Calculations on MgSnF$_{6}$ in #123 (P4/mmm configuration, 33% heteroatomic pairs) with PET-MAD-S 1.6 (machine-learned potential) yield an energy relative to the ordered Fm-3m structure of 273.6 meV per atom. Calculations on ordered In$_{0.75}$Al$_{0.25}$N in #8 with PET-OMat-S+D3(BJ) (machine-learned potential) yield a volume of 14 Å³/atom. Calculations on ZrW$_{2}$MoSi$_{4}$ in #12 with r2SCAN yield a mean bond length between the Si site and its 6 nearest neighbours of 2.568 Å. With r2SCAN0, we obtain for VGaF$_{3}$ in #221 (biaxially strained by +2% in the (001) plane) (remark: doubtful) a calculated band gap of 3.0 eV. Calculations on BaScAuTe$_{3}$ in #63 (biaxially strained by -0.8% in the (001) plane) with PET-OMat-S+D3(BJ) (machine-learned potential) yield an elastic strain energy of 1.158 meV per atom and an average in-plane normal stress (+ tensile, − compressive) of -0.799 GPa. Calculations on LaLuO$_{3}$ in #167 with PBEsol yield a volume of 15 Å³/atom. With HSE12s, we obtain for ordered Ta$_{1.5}$Nb$_{0.5}$WAg in #25 a calculated band gap of 0.0 eV. Calculations on SnSeTe in #24 with HSE06 yield a ΔE$_{f}$ of -0.3 eV per atom. Calculations on Zr$_{2}$CoNiSi$_{2}$ in #12 (uniaxial strain ∥ [100]: +0.75%) with PBEsol yield an average DOS within approximately ±0.2 eV of the Fermi level of 0.579 states/eV per atom, an elastic strain energy of 0.772 meV per atom and a uniaxial tensile stress (negative in compression) of 2.084 GPa. Calculations on MgRh$_{4}$Al$_{3}$ in #65 with PBEsol yield a volume of 13 Å³/atom. In the lab, NaAlSiO4 (nepheline, P63) shows a shear modulus of 31.2 GPa (natural mineral, Vishnevya Mts) and a Young's modulus of 77.4 GPa (natural mineral, Vishnevya Mts). Calculations on NaAlSiO$_{4}$ in #82 with SevenNet-l3i5 (machine-learned potential) yield a Hill-averaged shear modulus G$_{H}$ of 34.84 GPa, a VRH-averaged elastic modulus E of 86.68 GPa, an elastic constant C$_{11}$ of 106.3 GPa, an elastic constant C$_{12}$ of 19.29 GPa, an elastic constant C$_{13}$ of 42.02 GPa and an elastic constant C$_{33}$ of 88.87 GPa. With HSEsol, we obtain for BaAg$_{2}$Si in #194 a calculated band gap of 0.0 eV.